DFT results

According to r2SCAN, AuBiO2 (P21/m) has an atomic volume of 18 Å^3/atom.

According to SevenNet-l3i5 (machine-learned potential), ordered AgIn0.5Ga0.5 (P4/mmm) (remark: without LO-TO splitting) has a highest phonon wavenumber at q = 0 (without LO–TO splitting) of 113 1/cm.

At the PBEsol level, NiTiHf2 (P4mm) shows a bulk modulus B of 133 GPa.

According to PBEsol, WTiNbSi6 (P2) has a density of states within about 0.2 eV of the Fermi energy of 0.353 states/eV per atom, a VRH shear modulus G of 152.0 GPa, a VRH-averaged elastic modulus E of 360.4 GPa, a Poisson's ratio νH in the Hill approximation of 0.185, a polycrystalline longitudinal sound velocity of 7.726 km/s and a vt (polycrystal) of 4.803 km/s.

According to HSE06, NaFrTe (P4/nmm) has a calculated bandgap energy of 2.4 eV.

At the HSE06 level, calcium dioxide (Immm) ((100) in-plane biaxial strain of -1.5%) shows a calculated Eg^dir of 4.664 eV.

At the LDA level, Rb2TeO2F4 (I4/m) (ε_[001] = -1.6%, uniaxial) shows an atomic volume of 16 Å^3/atom.

At the TASK level, ordered Ba0.5Sr0.5AgSb (P-3m1) shows a hole effective mass mh* harmonically averaged over directions of 0.110 m_e.

According to MACE-MPA-0 (machine-learned potential), ordered ZnSn0.5Si0.5As2 (I-4) has a ΔHf of -0.2 eV/atom.

At the vdW-DF3-opt1 level, xenon(II) fluoride (I4/mmm) (at a pressure of 6 GPa) shows a lowest optical phonon frequency at Γ (imaginary shown as negative) of 186.6 1/cm.

At the r2SCAN level, Cu7Si (Fm-3m) (+1% uniaxial strain along [110]) shows a calculated bandgap energy of 0.0 eV.

At the CHGNet 0.3.0 (machine-learned potential) level, PtNi (R-3m) (biaxially strained by +2.25% in the (10-10) plane, cell otherwise fixed) (remark: without LO-TO splitting) shows a highest phonon wavenumber at q = 0 (without LO–TO splitting) of 182 1/cm.

According to PBEsol, Mn3CrHf2 (R-3m) (ε_[1-100] = -0.75%, uniaxial) has a lowest optical phonon frequency at Γ (imaginary shown as negative) of 144.1 1/cm.

According to PBEsol, Pt3Pd5 (R-3m) has a density of states within about 0.2 eV of the Fermi energy of 2.005 states/eV per atom, a VRH shear modulus G of 67.27 GPa, a VRH-averaged elastic modulus E of 184.4 GPa, a C11 of 347.8 GPa, a C12 of 194.2 GPa and a C13 of 175.4 GPa.

According to r2SCAN, Pt2RhSi (C2/m) has a density of states within about 0.2 eV of the Fermi energy of 0.702 states/eV per atom.

According to PBEsol, yttrium oxytelluride (I4/mmm) (cell parameters taken from La2O2Te) has a calculated Eg^dir of 1.873 eV.